We ran RPBE ΔSCF on r2SCAN+rVV10 geometries on a surface Mo atom (bonded to 10 Mo, and to C and O of the adsorbate; 0.1 Å above the adsorbate-free surface's top heavy atom; one of 6 alike) beside the adsorbed product of the step W(CO)6 → W(CO)5* + CO* on bare Mo(110) (coverage 0.89 per nm²) (remark: its lab check passed, but had no case like this; the product may have lower forms) and found that its core-level Mo 3d5/2 binding energy (from the Fermi level, calibrated to one measured line) is 227.81 eV and its core-level Mo 3d5/2 binding-energy shift (relative to the substrate's own line) is -0.09 eV.
When a Mo atom (bonded to 4 N) of gaseous bis(tert-butylimido)bis(dimethylamido)molybdenum (Mo(NtBu)2(NMe2)2) (in the isolated-molecule limit) is calculated with PBEsol ΔSCF on r2SCAN+rVV10 geometries (remark: its lab check passed, but lacked some of these elements; its calibration, in a metal, may not carry over; less sure for a transition metal in a compound), the core-level Mo 3d5/2 binding energy (from the vacuum level, calibrated to one measured line) is 234.84 eV.
When a Mo atom (in Cl2MoO; bonded to O and 2 Cl, and to 3 Al of the surface) of the adsorbed product of the step MoO2Cl2 → MoOCl2* + O* on clean (111) surface of aluminum (areal coverage of 0.91 per square nanometer) is calculated with RPBE ΔSCF on r2SCAN+rVV10 geometries (remark: its lab check passed, but had no case like this; its calibration, in a metal, may not carry over; the product may have lower forms; about the mean of a spin-split line; less sure for a transition metal in a compound), the core-level Mo 3d5/2 binding energy (from the Fermi level, calibrated to one measured line) is 228.22 eV.
We ran PBEsol ΔSCF on r2SCAN+rVV10 geometries on a Mo atom (bonded to 6 F) of intact adsorbed MoF6 on clean (111) surface of copper (areal coverage of 1.14 per square nanometer) (remark: its lab check passed, but had no case like this; its calibration, in a metal, may not carry over; about the mean of a spin-split line; less sure for a transition metal in a compound) and found that its core-level Mo 3d5/2 binding energy (from the Fermi level, calibrated to one measured line) is 229.99 eV.